First-principles data

Crystal; Case; Method; Remark; Arrhenius activation energy of the surface reaction starting from the adsorbed state at 250 °C [eV]; lg(A/s⁻¹) for the forward reaction of the adsorbed reactant, T = 250 °C; log k (base 10, k in s⁻¹) for the surface reaction from the adsorbed state at 250 °C; log10 of the reverse rate constant in s⁻¹ at 250 °C; log10 of the fraction of impinging molecules that react at 250 °C
a-SiO2 with a surface OH coverage of 4.1 per nm²; "reaction [C2H2O2]H* + RuO4 → [C2H2O2]ORuO2(OH)* at a full inhibitor layer of acetic acid (bound by AcOH + OH* → C2H3O2* + H2O; 3.4 per nm²), less one molecule per cell,, surface cell area 1.45 nm², p = 10 Pa"; transition-state theory on r²SCAN+rVV10; "not checked against measurements; one patch of a glass that a learned potential made; the slab has a lower form; with estimated vibrations"; 1.19; 11.0; -0.4; -6.9; -11.6